Simulation summary

DFT-HSE06 gives In6AlGa3P2As8 [C2] an atomic volume of 25.6 A^3/atom.
DFT-PBEsol gives La2BiSbO4Te2 [Amm2] a heat of formation of -2.00 eV/atom.
DFT-PBEsol predicts that a Hf-on-Ti substitution (next to 6 Al, 2 Cu and 4 Ti) in Ti6CuAl5 [Cmmm] (substituted fraction x = 1/18) has an electronic DOS in a window of about ±0.4 eV centered on the Fermi energy of 0.902 states/eV per atom.
DFT-PBEsol predicts that monocalcium aluminate [P21/m] (remark: doubtful) has an electron effective mass of 0.44 m_e.
DFT-PBEsol predicts that Pd2SnP [Pnma] (remark: without LO-TO splitting) has a highest phonon wavenumber at q = 0 (without LO–TO splitting) of 330 cm-1.
DFT-r2SCAN predicts that a neutral Ni-on-Cu antisite (next to 4 Al and 8 Cu) in NiCu5Al2 [P4/mmm] (32-atom cell) has an electronic DOS in a window of about ±0.4 eV centered on the Fermi energy of 0.377 states/eV per atom.
r2SCAN+rVV10 gives the (11-20) surface of BaCo2F6 [P-31m] (8.0 Å film) a net spin moment of 0.67 μ_B/atom.
HLE17 predicts that thallium cadmium chloride [Imma] has a theoretical largest energy gap near the Fermi level of 3.134 eV and a theoretical energy separation between the highest filled and lowest empty states of 3.134 eV.
r2SCAN+rVV10 gives Sc substituting for Ca (site 1 of 2) in Ca3MnN4 [Pmn21] (1 in 12) (remark: doubtful: it includes the strain energy of another functional's geometry) a substitution energy E_sub of -1.60 eV.
DFT-PBEsol gives CePd2Al3In5 [Cm] a heat of formation of -0.36 eV/atom.
rev-vdW-DF2 predicts that a Mg-on-Si substitution in ThSi2-type yttrium disilicide [I41/amd] (substituted fraction x = 1/20) has an electronic DOS in a window of about ±0.4 eV centered on the Fermi energy of 0.417 states/eV per atom.
r2SCAN+SOC predicts that the (110) surface of Ba3MgAg2 [P4/mmm] (5.7 Å film) (remark: doubtful: it includes the strain energy of another functional's geometry) has a specific surface energy of 0.39 J/m^2.
DFT-HSE06 predicts that the (110) surface of RhAu4 [I4/m] (13.5 Å film) has an electronic DOS in a window of about ±0.2 eV centered on the Fermi energy of 0.480 states/eV per atom.
DFT-PBEsol predicts that the (100) surface of BaBF5 [Pmn21] (7.4 Å film) has a specific surface energy of 0.37 J/m^2.
DFT-HSE06 gives a film with its surfaces parallel to the (101) planes of BaPt4Al4 (thickness t ≈ 8 Å (ordered-cell indices), Ga substitution at the outermost Al sites) an electronic DOS in a window of about ±0.2 eV centered on the Fermi energy of 0.335 states/eV per atom.
WC gives Zn5Te3Se2 [C2] a harmonic mean of the directional hole effective masses of 0.216 m_e.